## α-cristobalite SiO2(101) with 4.9 OCH3 per nm², B atom (in BCl2; bonded to 2 Cl, and to O of the surface) of reacted BCl3 (split into BCl2 (on O) and CH3Cl (with CH3 from the slab, with no bond to the surface)), coverage 0.61 per nm²
HSE06 ΔSCF on r2SCAN+rVV10 geometries results
remark: its lab check passed, but had no case like this; other products may be lower
core-level B 1s binding energy (from the vacuum level of the adsorbate-free surface, calibrated to one measured line): 198.13 eV

## AlN(10-10) with coadsorbed OH and H, one on each first-layer Al and N atom, respectively, B atom (bonded to 3 Cl, and to O of the surface) of intact adsorbed BCl3, 1.08 nm⁻² coverage
HSE06 ΔSCF on r2SCAN+rVV10 geometries results
remark: its lab check passed, but had no case like this; the surface is metastable, as it has a lower form; a bond of the surface opens
core-level B 1s binding energy (from the vacuum level of the adsorbate-free surface, calibrated to one measured line): 196.97 eV